Ga2SeS, ultrathin sheet, +0.5% biaxial strain in its plane by r²SCAN (remark: doubtful) => directionally averaged hole effective mass (harmonic mean) 2.628 mₑ
CoSe2 [Pa-3], on the lattice of CoTe2 by PBEsol => magnetization M 0.3 Bohr magnetons per atom